Calculated properties

At the PBEsol level, a (10-10)-oriented rhombohedral ordered Sc0.5Al0.5N surface (space group No. 166) (3.5 Å slab) shows a mean distance to the nearest neighbour of 1.945 Å, a distance between the film's outermost nuclei of 2.312 Å and a shortest distance between two atoms of 1.874 Å.
According to PBEsol, a (11-20)-oriented hexagonal MoRu surface (space group No. 187) (6.8 Å slab) has a mean distance to the nearest neighbour of 2.580 Å, a distance between the film's outermost nuclei of 5.287 Å and a shortest distance between two atoms of 2.551 Å.
According to r²SCAN, a (001)-oriented B20 NiSi surface (6.7 Å slab) has a mean distance to the nearest neighbour of 2.297 Å, a distance between the film's outermost nuclei of 5.291 Å and a shortest distance between two atoms of 2.266 Å.
At the PBE level, a (101)-oriented tetragonal In2Zn surface (space group No. 140) (4.3 Å slab) shows a mean distance to the nearest neighbour of 2.830 Å, a distance between the film's outermost nuclei of 3.237 Å and a shortest distance between two atoms of 2.671 Å.
According to PBEsol, a (100)-oriented monoclinic ordered Hf0.5Zr0.5O2 surface (space group No. 4) (15.1 Å slab) has a mean distance to the nearest neighbour of 2.043 Å, a distance between the film's outermost nuclei of 14.27 Å and a shortest distance between two atoms of 1.940 Å.
At the PBE level, a (001)-oriented bcc Fe surface (7.1 Å slab) shows a mean distance to the nearest neighbour of 2.453 Å, a distance between the film's outermost nuclei of 5.727 Å and a shortest distance between two atoms of 2.445 Å.
According to PBEsol, a (001)-oriented rock-salt SbSn surface (6.1 Å slab) has a mean distance to the nearest neighbour of 2.915 Å, a distance between the film's outermost nuclei of 3.573 Å and a shortest distance between two atoms of 2.915 Å.
At the PBEsol level, a (100)-oriented orthorhombic ordered W0.25Mo0.75C surface (space group No. 44) (4.3 Å slab) shows a mean distance to the nearest neighbour of 2.065 Å, a distance between the film's outermost nuclei of 2.686 Å and a shortest distance between two atoms of 2.026 Å.
At the PBEsol level, a (110)-oriented alpha-C2Gd surface (13.0 Å slab) (remark: not the ground state) shows a mean distance to the nearest neighbour of 1.688 Å, a distance between the film's outermost nuclei of 10.49 Å and a shortest distance between two atoms of 1.291 Å.
At the LDA level, a (010)-oriented orthorhombic O4SiTi surface (space group No. 65) (15.6 Å slab) shows a mean distance to the nearest neighbour of 1.803 Å, a distance between the film's outermost nuclei of 14.88 Å and a shortest distance between two atoms of 1.690 Å.
At the PBE level, the (001) surface of AgP2 (space group P21/c) (7.2 Å film) shows a mean distance to the nearest neighbour of 2.269 Å, a distance between the film's outermost nuclei of 6.052 Å and a shortest distance between two atoms of 2.108 Å.
At the PBEsol level, a (001)-oriented rutile-type O2Rh surface (7.7 Å slab) shows a mean distance to the nearest neighbour of 1.901 Å, a distance between the film's outermost nuclei of 6.250 Å and a shortest distance between two atoms of 1.871 Å.